First-principles data

Cs2ZnPH (P21/m) / r2SCAN+rVV10 / field gradient Vzz (H): 0.57 ×10²¹ V/m² / field gradient's asymmetry (H): 0.14 / quadrupole coupling size (H): 0.039 MHz / highest NQR line (H): 0.031 MHz
pyrochlore Pr2Ru2O7 / r²SCAN / field gradient Vzz (Ru): -17.8 ×10²¹ V/m² / field gradient's asymmetry (Ru): 0.04 / quadrupole coupling size (Ru): 198 MHz / highest NQR line (Ru): 59.3 MHz
AgMnVO4 (Pnma) / r2SCAN+U / field gradient Vzz (V): -2.62 ×10²¹ V/m² / field gradient's asymmetry (V): 0.39 / quadrupole coupling size (V): 3.29 MHz / highest NQR line (V): 0.695 MHz
KLuSe2 (R-3m) / r2SCAN+rVV10 / field gradient Vzz (K): -1.68 ×10²¹ V/m² / field gradient's asymmetry (K): 0.00 / quadrupole coupling size (K): 2.44 MHz / highest NQR line (K): 1.22 MHz / field gradient Vzz (Lu): 1.92 ×10²¹ V/m² / field gradient's asymmetry (Lu): 0.00
Sr5RhAu2 (C2/c) / r²SCAN / field gradient Vzz (Rh): 2.09 ×10²¹ V/m² / field gradient's asymmetry (Rh): 0.94
Sr2ZnSnSe5 (Cmc21) / r2SCAN+rVV10 / field gradient Vzz (Zn): 6.68 ×10²¹ V/m² / field gradient's asymmetry (Zn): 0.51 / quadrupole coupling size (Zn): 19.7 MHz / highest NQR line (Zn): 5.65 MHz / field gradient Vzz (Sn): -6.72 ×10²¹ V/m² / field gradient's asymmetry (Sn): 0.27
Sr2PtBr8 (C2/m) / r2SCAN+rVV10 / field gradient Vzz (Sr): -3.34 ×10²¹ V/m² / field gradient's asymmetry (Sr): 0.38 / quadrupole coupling size (Sr): 24.6 MHz / highest NQR line (Sr): 4.06 MHz
UCuAsN (P4/nmm) / r²SCAN / field gradient Vzz (Cu): 1.02 ×10²¹ V/m² / field gradient's asymmetry (Cu): 0.00 / quadrupole coupling size (Cu): 5.44 MHz / highest NQR line (Cu): 2.72 MHz / field gradient Vzz (As): 2.31 ×10²¹ V/m² / field gradient's asymmetry (As): 0.00